Relaxed structures from a DFT study of interstitial Cl in SiC (P63mc); 4H polytype

They can include metastable forms, forms that only their symmetry keeps from distorting, and reference structures, such as a clean host or a free molecule. Many lattices were held, and may come from another functional.

A supercell with the defect (36 C, 1 Cl and 36 Si atoms, charge +1), relaxed in r2SCAN:
73
Lattice="9.228 0 0 4.614 7.9917 0 0 0 10.0714" pbc="T T T"
Si 7.685 2.667 0.021
Cl 2.554 0.301 0.951
C 4.602 2.636 1.9
C 1.548 2.655 1.914
C 7.69 2.664 1.901
C 3.079 5.326 1.872
C 9.222 5.34 1.883
C 6.17 5.352 1.901
C 4.628 7.988 1.914
C 10.752 7.99 1.884
Si 6.156 1.773 2.529
Si 9.224 1.778 2.537
Si 4.617 4.438 2.501
Si 7.695 4.438 2.529
Si 10.766 4.441 2.5
Si 12.303 7.104 2.5
C 7.739 7.963 2.489
Si 9.311 7.055 2.631
Si 3.097 1.856 2.721
Si 6.093 7.046 2.721
C 6.15 1.775 4.422
C 9.23 1.775 4.427
C 4.611 4.442 4.389
C 7.691 4.442 4.422
C 10.771 4.451 4.383
C 12.297 7.095 4.383
C 9.257 7.087 4.506
C 3.079 1.824 4.562
C 6.112 7.078 4.563
Si 7.69 2.664 5.046
Si 10.747 2.706 5.044
Si 9.246 5.305 5.038
Si 12.303 5.329 5.019
Si 10.795 7.988 5.038
Si 13.797 7.987 5.045
Si 4.636 2.697 5.059
Si 6.134 5.293 5.058
Si 7.693 7.99 5.083
C 4.634 2.703 6.916
C 7.689 2.664 6.942
C 10.753 2.712 6.893
C 3.08 5.326 6.911
C 6.128 5.291 6.916
C 9.259 5.296 6.897
C 10.809 7.981 6.897
C 13.794 7.98 6.894
C 7.701 7.986 7.02
Si 1.429 0.951 7.416
Si 4.737 0.952 7.461
Si 3.076 3.556 7.548
Si 7.696 6.078 7.461
Si 4.611 6.214 7.548
Si 10.776 6.21 7.544
Si 7.69 0.893 7.574
Si 6.159 3.548 7.592
Si 9.224 3.548 7.574
Si 7.73 7.969 9.11
C 1.423 0.956 9.221
C 4.69 0.916 9.31
C 7.703 6.136 9.309
C 3.073 3.547 9.44
C 4.618 6.221 9.44
C 10.771 6.213 9.435
C 7.676 0.889 9.466
C 6.143 3.557 9.483
C 9.22 3.563 9.466
Si 9.216 0.003 10.051
Si 4.598 2.648 10.067
Si 10.758 2.674 10.051
Si 3.08 5.326 10.063
Si 9.231 5.342 10.058
Si 6.158 5.35 10.067
Si 10.755 7.982 10.059

A supercell with the defect (128 C, 1 Cl and 128 Si atoms, charge +1), relaxed in r2SCAN:
257
Lattice="12.304 0 0 6.152 10.6556 0 0 0 20.1428" pbc="T T T"
Si 7.683 2.66 0.003
Si 10.762 2.664 0.002
Si 3.076 5.324 0
Si 6.149 5.327 0.002
Si 9.226 5.332 0.003
Si 12.303 5.331 0.001
Si 4.616 7.992 0
Si 15.375 10.653 0.001
Cl 2.56 0.298 0.945
C 9.226 0.002 1.888
C 4.599 2.635 1.899
C 1.544 2.658 1.917
C 7.684 2.661 1.892
C 10.767 2.663 1.892
C 3.075 5.322 1.89
C 6.153 5.327 1.889
C 9.227 5.333 1.892
C 12.301 5.328 1.887
C 4.619 7.996 1.89
C 7.707 8.019 1.899
C 10.761 8.002 1.882
C 13.842 7.991 1.886
C 6.162 10.653 1.914
C 12.292 10.654 1.882
Si 6.151 1.772 2.536
Si 9.227 1.779 2.525
Si 12.302 1.778 2.549
Si 4.616 4.438 2.524
Si 7.692 4.44 2.525
Si 10.764 4.441 2.524
Si 13.834 4.444 2.532
Si 6.156 7.105 2.524
Si 9.232 7.108 2.536
Si 12.306 7.1 2.519
Si 15.383 7.103 2.521
Si 13.847 9.77 2.519
Si 16.912 9.775 2.531
C 9.274 10.632 2.488
Si 10.85 9.72 2.64
Si 3.093 1.864 2.731
Si 7.627 9.712 2.73
C 6.147 1.776 4.433
C 9.229 1.779 4.418
C 12.309 1.776 4.445
C 4.618 4.442 4.421
C 7.692 4.442 4.418
C 10.766 4.442 4.418
C 13.838 4.448 4.426
C 6.155 7.104 4.421
C 9.228 7.112 4.433
C 12.302 7.106 4.416
C 15.381 7.106 4.414
C 13.841 9.773 4.416
C 16.912 9.772 4.426
C 10.796 9.752 4.511
C 3.077 1.831 4.568
C 7.646 9.744 4.566
Si 9.224 0.004 5.046
Si 7.691 2.666 5.047
Si 6.155 5.328 5.045
Si 9.228 5.328 5.047
Si 12.3 5.332 5.046
Si 15.38 5.331 5.045
Si 13.841 7.994 5.039
Si 16.917 7.993 5.044
Si 3.074 0.003 5.108
Si 6.167 0.004 5.082
Si 12.274 0.006 5.102
Si 4.632 2.687 5.102
Si 10.763 2.667 5.051
Si 13.824 2.689 5.102
Si 7.681 7.967 5.102
Si 10.772 7.978 5.082
C 9.225 0.004 6.932
C 7.691 2.666 6.934
C 10.762 2.667 6.937
C 3.076 5.328 6.929
C 6.154 5.327 6.933
C 9.227 5.327 6.934
C 12.3 5.329 6.932
C 4.614 7.992 6.929
C 13.841 7.993 6.926
C 3.077 0 6.976
C 6.159 0.005 6.956
C 12.29 0.007 6.97
C 4.627 2.673 6.97
C 13.829 2.674 6.97
C 7.689 7.977 6.969
C 10.765 7.983 6.956
Si 1.53 0.892 7.586
Si 4.619 0.891 7.585
Si 7.693 0.892 7.572
Si 10.756 0.894 7.577
Si 3.075 3.556 7.576
Si 6.16 3.556 7.578
Si 9.226 3.552 7.564
Si 12.293 3.557 7.577
Si 4.614 6.215 7.559
Si 7.69 6.206 7.578
Si 10.763 6.21 7.572
Si 13.84 6.216 7.557
Si 6.147 8.877 7.576
Si 9.227 8.873 7.585
Si 12.305 8.878 7.569
Si 15.378 8.881 7.557
C 4.614 6.213 9.448
C 13.839 6.213 9.447
C 15.378 8.879 9.447
C 1.534 0.887 9.469
C 4.614 0.887 9.468
C 7.689 0.889 9.459
C 10.76 0.89 9.463
C 3.075 3.552 9.461
C 6.155 3.552 9.464
C 9.225 3.551 9.454
C 12.297 3.552 9.463
C 7.689 6.209 9.463
C 10.762 6.211 9.459
C 6.149 8.877 9.461
C 9.226 8.876 9.468
C 12.303 8.877 9.457
Si 9.226 0 10.073
Si 12.3 -0.001 10.078
Si 4.615 2.666 10.078
Si 7.692 2.665 10.079
Si 10.761 2.665 10.079
Si 13.84 2.666 10.078
Si 6.152 5.326 10.077
Si 9.227 5.323 10.079
Si 12.301 5.328 10.073
Si 15.38 5.33 10.069
Si 7.688 7.988 10.078
Si 10.767 7.988 10.077
Si 13.843 7.989 10.067
Si 16.915 7.989 10.069
Si 9.227 10.654 10.079
Si 12.306 10.654 10.077
C 9.228 0 11.954
C 1.539 2.665 11.962
C 4.615 2.665 11.963
C 7.693 2.664 11.962
C 10.763 2.665 11.961
C 3.078 5.331 11.951
C 6.153 5.327 11.958
C 9.229 5.324 11.962
C 12.303 5.328 11.954
C 4.612 7.988 11.951
C 7.689 7.99 11.963
C 10.769 7.99 11.961
C 13.846 7.989 11.95
C 6.151 10.653 11.962
C 9.229 10.654 11.962
C 12.307 10.654 11.961
Si 3.078 1.774 12.581
Si 6.158 1.778 12.581
Si 9.229 1.775 12.587
Si 12.301 1.779 12.578
Si 4.615 4.446 12.578
Si 7.691 4.44 12.588
Si 10.768 4.44 12.587
Si 13.845 4.448 12.573
Si 6.148 7.101 12.578
Si 9.23 7.099 12.581
Si 12.313 7.101 12.575
Si 15.382 7.104 12.58
Si 7.693 9.768 12.581
Si 10.768 9.767 12.58
Si 13.849 9.763 12.575
Si 16.913 9.763 12.573
C 3.081 1.775 14.48
C 6.159 1.778 14.47
C 9.231 1.775 14.481
C 12.304 1.779 14.466
C 7.693 4.441 14.483
C 10.77 4.441 14.481
C 4.616 4.451 14.466
C 13.848 4.456 14.457
C 6.146 7.1 14.465
C 9.233 7.1 14.47
C 12.32 7.1 14.461
C 15.385 7.104 14.474
C 7.696 9.768 14.48
C 10.773 9.766 14.478
C 13.856 9.76 14.462
C 16.91 9.759 14.457
Si 4.622 2.681 15.066
Si 7.694 2.664 15.101
Si 10.767 2.665 15.098
Si 13.84 2.688 15.054
Si 3.079 5.333 15.093
Si 6.153 5.328 15.097
Si 9.231 5.326 15.101
Si 12.309 5.329 15.092
Si 4.613 7.989 15.093
Si 7.68 7.978 15.065
Si 10.785 7.976 15.062
Si 13.85 7.988 15.092
Si 12.328 10.649 15.063
Si 18.436 10.648 15.054
Si 9.236 10.652 15.082
Si 15.383 10.652 15.092
C 4.624 2.698 16.94
C 13.838 2.707 16.919
C 7.666 7.965 16.94
C 10.802 7.962 16.935
C 12.347 10.639 16.935
C 18.418 10.638 16.919
C 7.692 2.663 16.993
C 10.766 2.664 16.989
C 3.079 5.33 16.984
C 6.151 5.328 16.989
C 9.23 5.326 16.993
C 12.31 5.328 16.983
C 4.614 7.989 16.984
C 13.851 7.987 16.982
C 9.239 10.65 17.044
C 15.383 10.65 16.983
Si 1.431 0.95 17.457
Si 4.735 0.949 17.501
Si 9.235 8.741 17.501
Si 7.707 0.885 17.616
Si 10.755 0.886 17.611
Si 3.075 3.555 17.598
Si 6.158 3.561 17.621
Si 9.228 3.55 17.627
Si 12.298 3.561 17.611
Si 4.614 6.215 17.622
Si 7.684 6.203 17.621
Si 10.775 6.2 17.616
Si 13.846 6.213 17.619
Si 6.149 8.877 17.598
Si 12.316 8.872 17.598
Si 15.383 8.876 17.619
Si 9.266 10.629 19.17
C 1.423 0.952 19.27
C 4.691 0.911 19.358
C 9.242 8.793 19.356
C 7.687 0.881 19.515
C 10.751 0.886 19.512
C 3.07 3.542 19.5
C 6.139 3.547 19.522
C 9.221 3.553 19.522
C 12.296 3.561 19.512
C 4.612 6.214 19.517
C 7.685 6.223 19.521
C 10.768 6.217 19.515
C 13.842 6.211 19.515
C 6.155 8.885 19.5
C 12.307 8.875 19.497
C 15.381 8.877 19.515
Si 12.29 0.002 20.114
Si 4.596 2.645 20.128
Si 13.831 2.674 20.114
Si 7.695 8.012 20.128
Si 10.772 7.998 20.12
Si 13.847 7.988 20.139
Si 12.3 10.644 20.12

A supercell with the defect (36 C, 1 Cl and 36 Si atoms, charge +1), relaxed in HSE06 with r2SCAN's correction to the forces for the k-mesh:
73
Lattice="9.2062 0 0 4.6031 7.9728 0 0 0 10.0483" pbc="T T T"
Si 7.665 2.657 0.021
Cl 2.54 0.304 0.954
C 1.546 2.647 1.91
C 4.592 2.629 1.896
C 7.673 2.656 1.898
C 3.073 5.312 1.867
C 6.156 5.338 1.897
C 9.2 5.327 1.878
C 4.618 7.967 1.91
C 10.727 7.971 1.879
Si 6.145 1.77 2.523
Si 9.206 1.775 2.532
Si 4.609 4.429 2.494
Si 7.68 4.429 2.523
Si 10.743 4.433 2.493
Si 12.276 7.088 2.493
C 7.717 7.946 2.477
Si 9.29 7.041 2.625
Si 3.093 1.856 2.719
Si 6.078 7.029 2.72
C 6.143 1.776 4.412
C 9.215 1.776 4.417
C 4.606 4.437 4.378
C 7.679 4.437 4.412
C 10.752 4.446 4.371
C 12.274 7.083 4.371
C 9.24 7.076 4.494
C 3.079 1.825 4.556
C 6.104 7.066 4.556
Si 4.629 2.695 5.048
Si 7.676 2.66 5.035
Si 10.724 2.704 5.033
Si 3.072 5.319 5.007
Si 6.123 5.281 5.048
Si 9.227 5.295 5.025
Si 10.773 7.972 5.025
Si 13.765 7.971 5.033
Si 3.075 0.001 5.071
C 4.625 2.697 6.901
C 7.672 2.658 6.926
C 10.729 2.706 6.877
C 3.074 5.312 6.896
C 6.114 5.277 6.901
C 9.239 5.283 6.882
C 10.785 7.961 6.881
C 13.761 7.959 6.878
C 7.684 7.966 7.003
Si 1.425 0.946 7.394
Si 4.723 0.946 7.442
Si 7.677 6.062 7.442
Si 3.068 3.545 7.531
Si 4.598 6.196 7.531
Si 10.749 6.193 7.527
Si 7.671 0.888 7.559
Si 6.144 3.537 7.578
Si 9.201 3.537 7.559
Si 7.707 7.949 9.095
C 1.419 0.945 9.199
C 4.673 0.908 9.289
C 7.68 6.117 9.289
C 7.654 0.881 9.446
C 3.061 3.532 9.419
C 9.194 3.548 9.445
C 4.601 6.201 9.419
C 10.74 6.193 9.414
C 6.123 3.543 9.463
Si 9.195 0 10.029
Si 4.584 2.638 10.044
Si 10.732 2.662 10.029
Si 3.071 5.31 10.039
Si 6.141 5.336 10.045
Si 9.206 5.326 10.034
Si 10.728 7.96 10.035

A supercell with the defect (36 C, 1 Cl and 36 Si atoms, charge +1), relaxed in PBEsol with r2SCAN's correction to the forces for the k-mesh:
73
Lattice="9.2371 0 0 4.6185 7.9995 0 0 0 10.0796" pbc="T T T"
Si 7.69 2.666 0.023
Cl 2.54 0.31 0.953
C 4.608 2.637 1.902
C 1.552 2.655 1.915
C 7.699 2.665 1.904
C 3.083 5.33 1.872
C 9.231 5.344 1.884
C 6.178 5.356 1.902
C 4.635 7.994 1.915
C 10.764 7.998 1.884
Si 6.165 1.775 2.531
Si 9.238 1.781 2.54
Si 4.625 4.443 2.5
Si 7.706 4.443 2.531
Si 10.78 4.448 2.5
Si 12.318 7.112 2.499
C 7.744 7.972 2.493
Si 9.324 7.063 2.632
Si 3.103 1.864 2.727
Si 6.098 7.052 2.728
C 6.164 1.782 4.426
C 9.246 1.783 4.431
C 4.622 4.452 4.389
C 7.705 4.452 4.426
C 10.789 4.462 4.383
C 12.315 7.107 4.383
C 9.272 7.1 4.509
C 3.089 1.832 4.573
C 6.124 7.09 4.573
Si 6.191 -0.001 5.04
Si 9.192 -0.001 5.048
Si 10.76 2.715 5.048
Si 3.083 5.337 5.023
Si 9.259 5.312 5.04
Si 3.086 0.002 5.082
Si 4.646 2.705 5.063
Si 7.702 2.67 5.052
Si 6.143 5.298 5.063
C 4.64 2.708 6.923
C 7.698 2.666 6.949
C 10.765 2.717 6.9
C 3.085 5.33 6.917
C 6.133 5.293 6.923
C 9.273 5.299 6.903
C 10.824 7.986 6.902
C 13.806 7.985 6.9
C 7.711 7.992 7.025
Si 1.431 0.949 7.413
Si 4.741 0.949 7.462
Si 7.703 6.08 7.462
Si 7.697 0.891 7.585
Si 6.165 3.548 7.604
Si 9.231 3.548 7.585
Si 3.078 3.557 7.556
Si 4.614 6.217 7.556
Si 10.785 6.213 7.551
Si 7.733 7.974 9.113
C 1.421 0.949 9.228
C 4.688 0.911 9.319
C 7.704 6.136 9.319
C 3.07 3.544 9.449
C 4.617 6.221 9.449
C 10.775 6.213 9.443
C 7.679 0.884 9.478
C 6.143 3.555 9.495
C 9.223 3.56 9.477
Si 9.225 0 10.062
Si 4.598 2.646 10.077
Si 10.767 2.671 10.062
Si 3.081 5.328 10.07
Si 9.236 5.345 10.067
Si 6.162 5.354 10.077
Si 10.762 7.987 10.068
